Computed values

PBEsol+DMFT run on epsilon-iron monosilicide, titanium replacing iron, 12.5% Ti-doped finished: largest lasting moment of a d shell in the paramagnet = 0.236 μB, largest instantaneous moment of a d shell = 1.644 μB
DFT-HSE06 run on CsRb2Ag3As2 (cesium rubidium silver arsenide) [R-3m], neutral rubidium antisite on the cesium site, 32-atom cell, chemical potentials of the pure elements (remark: doubtful: it includes the strain energy of another functional's geometry) finished: formation energy = 0.12 eV
MS1 run on Sr2Bi2O5 [P21/c], Sb substituting for Bi, 1 in 8 (remark: doubtful: it includes the strain energy of another functional's geometry) finished: substitution energy = -0.79 eV
HISS run on MnNiF6 (manganese nickel fluoride) [R-3], (11-20) slab, 4.9 Å thin film finished: electron affinity = 7.66 eV
DFT-PBEsol run on Ta2NbC3 (tantalum niobium carbide) [Cmcm], (001) slab, 4.4 Å thin film finished: surface energy = 1.95 J/m²
DFT-PBEsol run on La2ScPd4Sb3 (lanthanum scandium palladium antimonide) [P-4m2] finished: elastic constant C33 = 138.4 GPa, elastic constant C44 = 15.46 GPa, Poisson's ratio (Hill average) = 0.387
SOGGA run on FrAgSnF6 (francium silver tin fluoride) [P312] finished: electron effective mass = 0.61 electron masses
PET-OMat-S (machine-learned potential) run on intermetallic IrNi5Zn4 [P4/mmm], (110) slab, 3.7 Å thin film finished: surface energy = 1.71 J/m²
DFT-HSE06 run on CsBeCuS2 (cesium beryllium copper sulfide) [Cmme], gallium replacing beryllium, 1-in-8 replacement finished: calculated widest gap near the Fermi level = 2.649 eV, calculated gap between filled and empty levels = 0.000 eV
DFT-PBEsol run on Ge4O12TiZr [C2], neutral lithium in an interstitial position, 36-atom cell, chemical potentials of the pure elements finished: formation energy = -1.43 eV
vdW-DF2 run on CdHg2SSe2 [Cmc21], (100) slab, 12.8 Å thin film finished: electron affinity = 5.26 eV
DFT-PBEsol run on LaCuO3 (lanthanum copper oxide) [Ama2], barium replacing lanthanum, 1-in-6 replacement finished: substitution energy = 4.20 eV
DFT-HSE06 run on ordered OsSi0.25Ge0.75 [R3] finished: volume = 14.3 Å³ per atom
r2SCAN+rVV10 run on intermetallic Sc12In3Sn [P4/mmm], silicon replacing indium (site 1 of 2), 1-in-6 replacement (remark: doubtful: the average over energy may be far from the value at the Fermi level itself, and can even change the other way) finished: density of states within about 0.4 eV of the Fermi level = 1.430 states/eV per atom
SevenNet-l3i5 (machine-learned potential) run on Mg4CdZnO6 [C2/m], neutral Zn vacancy, 48-atom cell, from the pure elements finished: formation energy = 3.41 eV
DFT-r2SCAN run on Zr3C2Sn [P63/mmc], Mo substituting for Zr (3-fold site), 1 in 18 (remark: doubtful) finished: substitution energy = 2.21 eV